1. Li5MnOF5 (space group P-6m2, hexagonal): r2SCAN+U electron effective mass in the ab plane 0.59 m0, m_e* along c 10 m0
2. HfTiCSe (space group P63mc, hexagonal): r²SCAN bulk modulus B_0 167 GPa
3. PdCrTe6 (space group P-1): r2SCAN+rVV10 number of 4d electrons per palladium atom in filled states 9.1, occupied Pd 4d band centre relative to E_F -3.76 eV, number of 3d electrons per chromium atom in filled states 5.0, occupied Cr 3d band centre relative to E_F -2.31 eV, number of 5s electrons per tellurium atom in filled states 1.9, occupied Te 5s band centre relative to E_F -11.55 eV
4. MgMnP (space group P4/nmm): r²SCAN volume 15 Å3/atom